Simulation summary

unsaturated bond on a Ga atom bonded to three N atoms, close to the interface of Al₂SiO₅ on GaN(0001), 0.9 Å into the GaN from interface 1, the Ga face, (0001), of GaN against Al2SiO5, total charge 0, reaction: among the atoms of Ga• + H2, a step that breaks H-H and forms Ga-H / r2SCAN+rVV10 (remark: one path at one site in one model; a more direct path may be much lower; not checked against measurements) / energy of the transition state with respect to the neutral dangling bond plus free H₂ 1.53 eV